formula & system & theory & remark & result \\
\hline
OH-functionalized amorphous SiO$_{2}$ (4.1 groups/nm²) & reaction (O)2Zr(C5H5)(NMe2)* + H2O → (O)2Zr(C5H5)(OH)* + HNMe2 (co-reactant's ligand exchange; following O-H* + ZrCp(NMe2)3 → O-Zr(C5H5)(NMe2)2* + HNMe2 and then O-H* + O-Zr(C5H5)(NMe2)2* → (O)2Zr(C5H5)(NMe2)* + HNMe2; the grafted Zr is bonded to two O of the surface), cell area 1.45 nm² & r²SCAN+rVV10 & not checked against measurements; one patch of a glass that a learned potential made; the reference surface relaxed to a lower form & adsorption energy before reaction (negative if bound) -0.69 eV; reaction energy (from the separated reactants to the separated products) -0.31 eV; reaction energy (from the separated reactants to the separated products, at the best site found) -0.39 eV; reaction energy (from the separated reactants to the adsorbed products, before desorption) -1.05 eV; desorption energy of the gaseous product 0.74 eV \\
InF3(01-12) & ligand transfer F* + BCl3 → Cl* + BFCl2, which hands Cl to a top In atom (originally bonded to 6 F; already with 2 Cl in place of as many F), 1.17 nm² cell & RPBE//r²SCAN+rVV10 & not checked against measurements & adsorption energy before reaction (negative if bound) -0.39 eV \\
Si(100)-(2×1):H (one H per dimer atom) & reaction Si-H* + Pt(acac)2 → Si-Pt(acac)* + Hacac (ligand exchange on a hydrogen-ended surface), cell area 1.18 nm² & RPBE//r²SCAN+rVV10 & not checked against measurements & adsorption energy before reaction (negative if bound) 0.46 eV; reaction energy (from the separated reactants to the separated products) -0.20 eV; reaction energy (from the separated reactants to the adsorbed products, before desorption) 0.47 eV; desorption energy of the gaseous product -0.67 eV \\
hydroxylated monoclinic-phase HfO$_{2}$ ($\bar{1}$11), OH site density 2.3 per nm² terminal plus 2.3 per nm² bridging & reaction O-H* + VOCl3 → O-VOCl2* + HCl (first ligand exchange), 1.31 nm² supercell & HSE06-D3(BJ)//r²SCAN+rVV10 & not checked against measurements & adsorption energy before reaction (negative if bound) -1.86 eV; reaction energy (from the separated reactants to the separated products) -1.23 eV; reaction energy (from the separated reactants to the separated products, at the best site found) -2.00 eV \\
Ge(100)-(2×1), with one F on each dimer atom & etch step (*Ge)2GeF2 + HCl(g) → (*Ge)GeClF2 + *GeH (HCl breaking the Ge-Ge back bond; once the site has reacted with 1 F2), 1.28 nm² cell & HSE06-D3(BJ)//r²SCAN+rVV10 & not checked against measurements & adsorption energy before reaction (negative if bound) -0.29 eV; reaction energy (from the separated reactants to the product) -0.05 eV \\
Ru(0001) clean surface & reaction RuO4 → RuO3* + O* (dissociative adsorption), 1.01 nm² supercell & RPBE//r²SCAN+rVV10 & not checked against measurements & adsorption energy before reaction (negative if bound) -2.42 eV \\
clean Si(001)-(2×1) surface & reaction SnH4(g) → SnH3* + H* (dissociative adsorption) at neighbouring atoms of two dimers in one row (bare Ge and bare Ge), 2.36 nm² supercell & RPBE//r²SCAN+rVV10 & not checked against measurements & adsorption energy before reaction (negative if bound) -0.05 eV \\
diamond(100)-(2×1), with one F on each dimer atom & etch step (*C)2(*CF)CF + F(g) → (*C)2CF2 + *CF• (F• breaking the C-C dimer bond), 1.01 nm² cell & HSE06-D3(BJ)//r²SCAN+rVV10 with a ωB97M-V cluster correction & not checked against measurements & adsorption energy before reaction (negative if bound) -0.01 eV; reaction energy (from the separated reactants to the product) 1.55 eV \\
bare β-Si3N4(0001) & reaction SiH2(NEt2)2 → SiH2(NEt2)* + NEt2* (dissociative adsorption), cell area 1.50 nm² & HSE06-D3(BJ)//r²SCAN+rVV10 & not checked against measurements; that state lies past the path's highest saddle & adsorption energy before reaction (negative if bound) -4.91 eV \\
tetragonal SrTiO$_{3}$(001) (clean, TiO$_{2}$-terminated) & etch step CH2F2(g) → CH2F (on 1 O and 1 Ti) + F (on 1 Ti) (CH2F2 breaking its C-F bond), 1.21 nm² supercell & r²SCAN+rVV10 & not checked against measurements & adsorption energy before reaction (negative if bound) -0.69 eV; reaction energy (from the separated reactants to the product) -2.29 eV \\
non-crystalline Al$_{2}$O$_{3}$ bearing 7.2 fluorine atoms per nm² & etch step HBr(g) → Br (on 1 Al) + H (on 1 O), with the surface's O-Al and O-Al parted (HBr splitting its H-Br bond, starting over Al and O), cell area 1.11 nm² & rev-vdW-DF2//r²SCAN+rVV10 & not checked against measurements; one patch of a glass that a learned potential made; the surface is metastable, as it has a lower form & adsorption energy before reaction (negative if bound) -0.61 eV \\
alpha-AlF$_{3}$ (01$\bar{1}$2), 6-fold coordinated site & ligand transfer F* + Ga(CH3)3 → CH3* + GaF(CH3)2, which hands CH3 to a top Al atom (originally bonded to 6 F), 1.92 nm² supercell & HSE06-D3(BJ)//r²SCAN+rVV10 & not checked against measurements & adsorption energy before reaction (negative if bound) -1.35 eV; reaction energy (from the separated reactants to the separated products) 0.72 eV; reaction energy (from the separated reactants to the adsorbed products, before desorption) -1.48 eV; desorption energy of the gaseous product 2.20 eV \\